Simulation summary

[DFT-HSE06] monoclinic HfO2 [P21/c], N on O's site next to S on O's site (remark: the host may rearrange around N_O–S_O(+3); a level of N_O–S_O may be missing): metastable transition level above valence band (+4/+3) = 1.24 eV, metastable transition level below conduction band (+4/+3) = 4.45 eV, metastable transition level above valence band (+3/+2) = 1.89 eV, metastable transition level below conduction band (+3/+2) = 3.79 eV